Simulation summary

formula & space group & functional & result \\
\hline
hexagonal ZnGa₃Al₃ & P6₃/m & r2SCAN & zinc 3d density of states at the Fermi energy per eV per zinc atom 0.015; gallium 4s density of states at the Fermi energy per eV per gallium atom 0.12; gallium 4p density of states at the Fermi energy per eV per gallium atom 0.25; aluminum 3p density of states at the Fermi energy per eV per aluminum atom 0.26 \\
orthorhombic Ni₄Pt₃ & Immm & r2SCAN & nickel 3d density of states at the Fermi energy per eV per nickel atom 1.25; platinum 5d density of states at the Fermi energy per eV per platinum atom 0.53 \\